Calculated properties

r2SCAN+rVV10 run on clean In0.5Ga0.5As(110) slab, O atom (bonded to O, and to Ga of the surface) of intact adsorbed O3, coverage = 0.69/nm2 (remark: the alloy is an ordered stand-in; at best metastable, as a reacted form is lower) finished: interatomic distance between bonded O atoms = 1.43 Å, distance from adsorbate O to the bonded surface Ga atom = 1.91 Å, height h above the top non-H atom of the adsorbate-free slab = 0.8 Å
r2SCAN+rVV10 run on (101)-oriented α-cristobalite SiO2 with a single-silanol surface concentration of 4.9 × 10¹⁴ cm⁻², O atom (in C4H12NO3Si; bonded to O and Si) of the adsorbed product of the step O-SiMe2(NMe2)* + O3 → O-SiMe(NMe2)(OOOMe)* (earlier: SiMe2(NMe2)2 binds at O-H and loses NMe2 as HNMe2), coverage = 0.61/nm2 (remark: the product may have lower forms) finished: interatomic distance between bonded O atoms = 1.51 Å, length of the O–Si bond = 1.66 Å, height h above the top non-H atom of the adsorbate-free slab = 2.7 Å